DFT results

compound  symmetry  case  theory  remark  result
transition state of the gas-phase ligand exchange Ni(CH2CHCH2)Cp + Al(CH3)3 → Ni(CH3)Cp + Al(CH2CHCH2)(CH3)2  -  singlet channel, step 1 out of 2  ωB97X-D3(BJ)  spin-contaminated  Ni-C distance (bond that the reaction breaks) 2.03 Å; Ni-C Mayer bond order (bond that the reaction breaks) 1.52; Al-C distance (bond that the reaction breaks) 2.03 Å; Al-C Mayer bond order (bond that the reaction breaks) 0.85; Ni-C distance (bond that the reaction forms) 2.50 Å; Ni-C Mayer bond order (bond that the reaction forms) 0.24
α-quartz SiO2  P3221  interstitial F next to interstitial H, charge -1, spin 1/2, about C1 symmetry, nucleus: O with 2 Si at 1.60 to 1.70 Å, 2.29 Å from the atom with the most spin  DFT-HSE06  this charge is never the stable one  net p spin on the atom (in its PAW sphere) 0.038 electrons